Calculated properties

crystal & system & functional & remark & result \\
\hline
nitrogen adatom on GaAs(110) functionalized with one OH group at each top-layer gallium and one hydrogen atom at each top-layer arsenic & coverage 0.74 per nm², reacted: NH (with H from the surface, on As and Ga) & HSE06-D3//r²SCAN+rVV10 & not checked against measurements; the surface is metastable, as it has a lower form; other products may be lower & energy change on reactive adsorption of the gas-phase molecule (negative if exothermic) -3.78 eV \\
Co(CO)3(NO)* → Co(CO)3* + NO* step on a mixed Co/Si-terminated CoSi(100) slab carrying 4.3 co-adsorbed I per nm² & A = 1.17 nm² & r²SCAN+rVV10//rev-vdW-DF2 & the same calculation in rev-vdW-DF2 missed its lab check on clean surfaces' barriers; the surface itself rearranges; an adsorbed state may be short-lived; the slab's lower magnetic state isn't used & Ea from the adsorbed reactant 0.77 eV \\